PbSiGe2 in No. 25 | AM05 | mean atomic volume: 27 Å³/atom
calcite-type MnCO3 | r2SCAN meta-GGA | theoretical density: 3.739 g/cm^3 | ⟨dNN⟩: 1.470 Å | lattice constant a: 4.774 Å | lattice parameter c: 15.52 Å | mean distance d_avg of the 6 nearest atoms from the Mn site: 2.184 Å; vs expt.: density 3.7 g/cm³ (rhodochrosite, at STP), a = 4.777, c = 15.66 Å (rhodochrosite, synthetic)